Computed values

Formula & Case & Theory & Remark & Tensile surface stress along the 6.20 Å in-plane lattice vector (compression negative) [N/m] & Surface stress perpendicular to the 6.20 Å cell edge (tensile positive) [N/m] & Absolute shear surface stress along the 6.20 Å lattice vector [N/m] \\
\hline
a free-standing (0001) film of 10 cation layers cut from wurtzite (P63mc) AlN & 2×2 cell, with 3 × (F⁻ added on the positive face and H⁺ added on the negative face) per 33 Å² cell & r²SCAN+rVV10 & not checked against measurements & 2.49 & 0.76 & 0.00 \\